First-principles data

| Compound | System | Theory | Remark | Result |
|---|---|---|---|---|
| OH/NH-terminated β-Si₃N₄(0001) (6.0 OH nm⁻², 6.0 NH nm⁻²) | band of the O-H stretch of hydrogen-bonded OH bonded to Si (9 modes per cell), slab model with a cell area of 1.5 nm² | GGA-PBEsol | such values missed their lab check in r2SCAN+rVV10 | ω_harm (intensity-weighted mean) 3274 cm-1 |
| amorphous SiO₂ surface model (OH coverage = 4.1 nm⁻²) | band of the C-C stretch of CH3 bonded to C (mixed with the wag of CH2 bonded to C and Si; one mode per cell) at the reacting site after the step O-H* + Si(nPr)(OMe)3 → O-Si(nPr)(OMe)2* + MeOH, slab model with a cell area of 1.5 nm² | GGA-PBEsol | such values missed their lab check in r2SCAN+rVV10; one small patch, and a learned potential made the glass; the product may have lower forms | harmonic frequency 1032 cm-1 |